Rh(NO3)3 [R-3c] by HSE → formation energy per atom -0.3 eV atom⁻¹
Ga2ZnSrS5 [Pca21] by r²SCAN → formation energy per atom -1.2 eV atom⁻¹
SnHf2O5 [Pnma] by r2SCAN+rVV10 → formation energy per atom -3.0 eV atom⁻¹
B7C6N7 [R3m] by r²SCAN → formation energy per atom -0.8 eV atom⁻¹
Bi2Sb2Se2S [R-3m] by r2SCAN+D4 → formation energy per atom -0.3 eV atom⁻¹
HfLa2O4 [C2/m] by r2SCAN+rVV10 → formation energy per atom -3.5 eV atom⁻¹
Cu5LaSi [P3], NM calculation by r²SCAN → formation energy per atom -0.2 eV atom⁻¹
NbTi2NiN4 [Cm] by r²SCAN → formation energy per atom -1.2 eV atom⁻¹
Sc2Ga3N5 [P63mc] by r²SCAN → formation energy per atom -1.1 eV atom⁻¹
Co4Fe3Si [P4/mbm] by r²SCAN → formation energy per atom -0.3 eV atom⁻¹
Al3Cu4Ni4Co9Y4 [P6/mmm] by r²SCAN → formation energy per atom -0.2 eV atom⁻¹
Cu3Si2Bi3 [P1] by r2SCAN+rVV10 → formation energy per atom 0.0 eV atom⁻¹
sulvanite-type TaCu3Se4 by r2SCAN+rVV10 → formation energy per atom -0.6 eV atom⁻¹
Fe3Ba2O7 [Cmc21] by r²SCAN → formation energy per atom -2.1 eV atom⁻¹
RuSr2O5 [P21/c] by HSE → formation energy per atom -1.9 eV atom⁻¹
Zr3Cu5 [Fmm2] by r²SCAN → formation energy per atom -0.1 eV atom⁻¹
ScCa2S4 [Cmmm] by r²SCAN → formation energy per atom -2.0 eV atom⁻¹
ZrMoO5 [P21/c] by r2SCAN+rVV10 → formation energy per atom -2.7 eV atom⁻¹
GeSi2O2 [C2] by r²SCAN → formation energy per atom -1.7 eV atom⁻¹
Ag11Mg11Fe3AlO3F39 [P1] by r²SCAN → formation energy per atom -2.7 eV atom⁻¹
PtNi2CuO5 [C2/m] by r2SCAN+U → formation energy per atom -0.9 eV atom⁻¹
Ir3ZrRhBi3O14 [R-3m] by r²SCAN → formation energy per atom -1.4 eV atom⁻¹
Y10TiB16O3 [P-3m1] by GGA-PBEsol → formation energy per atom -1.1 eV atom⁻¹
Cu5I2O12 [C2/m] by r2SCAN+U → formation energy per atom -0.5 eV atom⁻¹
LaHfO [P21/m] by r²SCAN → formation energy per atom -1.6 eV atom⁻¹
ZnCr2Ge [Fm-3m] by r²SCAN → formation energy per atom 0.0 eV atom⁻¹
HfBaTe2 [P63/mmc] by r²SCAN → formation energy per atom -1.1 eV atom⁻¹
V2CrRbO7 [P2/c] by r2SCAN+U → formation energy per atom -2.4 eV atom⁻¹
Ni3MoAs3 [Pnma] by r2SCAN+rVV10 → formation energy per atom -0.2 eV atom⁻¹
VOSe [P21/c] by r2SCAN+rVV10 → formation energy per atom -1.7 eV atom⁻¹
CdIn2SnAs4 [I-42m] by r2SCAN+rVV10 → formation energy per atom -0.3 eV atom⁻¹
Co3MnSe4 [Cm] by r2SCAN+rVV10 → formation energy per atom -0.3 eV atom⁻¹